{"formula": "tetragonal ADA (H6AsNO4)", "case": "C_N, substitution level 1/4", "xc": "DFT-r2SCAN", "total spin moment per cell [μB]": 1}